Calculated properties

When the O atom (of those within 4 Å) whose 1s level changes most at an O vacancy (charge +2) in Ga-Zn-O in the amorphous phase (Ga:Zn at. ratio 1:1) is calculated with HSE06 ΔSCF on r2SCAN geometries (remark: not checked against measurements; a learned potential made the glass; without the cell's charged background, about 0.2 eV higher per unit of positive charge; most sites include a lasting rearrangement of the glass), the core-level O 1s binding-energy shift (relative to its element's mean in the defect-free film, mean over 36 sites) is 0.46 eV, the core-level O 1s binding-energy shift (relative to its element's mean in the defect-free film, lowest of 36 sites) is -1.06 eV, the core-level O 1s binding-energy shift (relative to its element's mean in the defect-free film, highest of 36 sites) is 1.43 eV, the core-level O 1s binding-energy shift (relative to its element's mean in the defect-free film, mean over the 12 sites where it's bonded to 2 Ga and 1 Zn) is 0.42 eV, the core-level O 1s binding-energy shift (relative to its element's mean in the defect-free film, mean over the 3 sites where it's bonded to 2 Ga and 2 Zn) is 0.53 eV and the core-level O 1s binding-energy shift (relative to its element's mean in the defect-free film, mean over the 5 sites where it's bonded to 3 Ga) is 0.98 eV.
When an O atom (bonded to H and O, and to W of the surface) of intact adsorbed H2O2 on bare W(110) (coverage 0.88 per nm²) is calculated with RPBE ΔSCF on r2SCAN+rVV10 geometries (remark: not checked against measurements; at best metastable, as a reacted form is lower), the core-level O 1s binding-energy shift (relative to O bonded to H and O in gaseous H2O2, after adding the adsorbate-free surface's work function) is -3.14 eV.